Computed values

Calculations on tetragonal TiAl3(001) on a hexagonal MoSe2(0001) substrate with r2SCAN+rVV10 with HSE06 band edges (remark: this method failed a lab check: a barrier's change between two metals on one substrate) yield an n-type barrier height of 0.519 eV and a p-type barrier height of 0.883 eV.
Calculations on antifluorite Ir2P(111) on a X1-La2SiO5(100) substrate with r2SCAN+rVV10 with HSE06 band edges (remark: this method failed a lab check: a barrier's change between two metals on one substrate) yield an n-type barrier height of 3.18 eV and a p-type barrier height of 3.06 eV.